DFT results

| formula | symmetry | functional | remark | result |
|---|---|---|---|---|
| LaPt2GaAl | P4/nmm, #129 | DFT-r2SCAN | elastically unstable | elastic constant (C11) 174 GPa; elastic constant (C12) 79.8 GPa; elastic constant (C13) 116 GPa; elastic constant (C33) 162 GPa; elastic constant (C44) 33.5 GPa; elastic constant (C66) -6.1 GPa |
| Zr2RhGa3 | Cm, #8 | DFT-r2SCAN | - | elastic constant (C46) 7.1 GPa |
| Hf2NiZn3 | Pmm2, #25 | DFT-r2SCAN | - | elastic constant (C11) 157 GPa; elastic constant (C12) 89.5 GPa; elastic constant (C13) 91.1 GPa; elastic constant (C22) 237 GPa; elastic constant (C23) 85.5 GPa; elastic constant (C33) 241 GPa |
| LaOS | Cmce, #64 | DFT-r2SCAN | - | elastic constant (C11) 141 GPa; elastic constant (C12) 57.4 GPa; elastic constant (C13) 57.3 GPa; elastic constant (C22) 169 GPa; elastic constant (C23) 66.6 GPa; elastic constant (C33) 170 GPa |
| Zr4Cu3Ga | Pmm2, #25 | DFT-r2SCAN | - | elastic constant (C11) 148 GPa; elastic constant (C12) 98.3 GPa; elastic constant (C13) 95.9 GPa; elastic constant (C22) 194 GPa; elastic constant (C23) 95.1 GPa; elastic constant (C33) 201 GPa |
| Ba2AuGeSi2 | Fmmm, #69 | DFT-r2SCAN | - | elastic constant (C11) 141 GPa; elastic constant (C12) 24.7 GPa; elastic constant (C13) 29.6 GPa; elastic constant (C22) 97.9 GPa; elastic constant (C23) 26.6 GPa; elastic constant (C33) 136 GPa |
| Ca3ZnO4 | Cmmm, #65 | DFT-r2SCAN | - | elastic constant (C11) 239 GPa; elastic constant (C12) 85.5 GPa; elastic constant (C13) 68.0 GPa; elastic constant (C22) 161 GPa; elastic constant (C23) 112 GPa; elastic constant (C33) 222 GPa |
| ordered ZrTe1.5Se0.5 | P-3m1, #164 | r²SCAN+rVV10 | - | elastic constant (C11) 81.4 GPa; elastic constant (C12) 16.9 GPa; elastic constant (C13) 9.8 GPa; elastic constant (C33) 34.4 GPa; elastic constant (C44) 12.4 GPa; elastic constant (C14) -4.0 GPa |
| C28H12F4N4O2S2 | P-1, #2 | r²SCAN+rVV10 | - | elastic constant (C44) 7.9 GPa; elastic constant (C55) 8.0 GPa; elastic constant (C66) 4.8 GPa; elastic constant (C14) 1.5 GPa; elastic constant (C15) -2.4 GPa; elastic constant (C16) 0.9 GPa |
| LiWCl6 | P1, #1 | r²SCAN+U+rVV10 | - | elastic constant (C44) 11.0 GPa; elastic constant (C55) 11.0 GPa; elastic constant (C66) 11.2 GPa; elastic constant (C14) 1.3 GPa; elastic constant (C15) -1.5 GPa; elastic constant (C16) -2.5 GPa |
| Zr3Au2Zn4 | C2/m | DFT-r2SCAN | - | elastic constant (C44) 51.2 GPa; elastic constant (C55) 53.6 GPa; elastic constant (C66) 65.2 GPa; elastic constant (C15) -26.7 GPa; elastic constant (C25) 1.3 GPa; elastic constant (C35) -19.2 GPa |
| Co3Sn(PO4)4 | Pm, #6 | r²SCAN+U | - | elastic constant (C11) 129 GPa; elastic constant (C12) 14.6 GPa; elastic constant (C13) 43.7 GPa; elastic constant (C22) 148 GPa; elastic constant (C23) 8.6 GPa; elastic constant (C33) 140 GPa |
| Ti4Zn5 | I4/mmm | DFT-r2SCAN | - | elastic constant (C11) 194 GPa; elastic constant (C12) 38.4 GPa; elastic constant (C13) 97.1 GPa; elastic constant (C33) 137 GPa; elastic constant (C44) 89.7 GPa; elastic constant (C66) 37.2 GPa |
| Ba2Zn4SnSi3 | P4mm | DFT-r2SCAN | - | elastic constant (C11) 107 GPa; elastic constant (C12) 33.3 GPa; elastic constant (C13) 40.1 GPa; elastic constant (C33) 107 GPa; elastic constant (C44) 46.6 GPa; elastic constant (C66) 43.9 GPa |
| Ti4Ni2P3 | Amm2, #38 | DFT-r2SCAN | - | elastic constant (C44) 120 GPa; elastic constant (C55) 139 GPa; elastic constant (C66) 132 GPa |
| Sr2NiAu | Amm2, #38 | DFT-r2SCAN | - | elastic constant (C11) 67.4 GPa; elastic constant (C12) 25.3 GPa; elastic constant (C13) 29.4 GPa; elastic constant (C22) 61.3 GPa; elastic constant (C23) 27.3 GPa; elastic constant (C33) 53.1 GPa |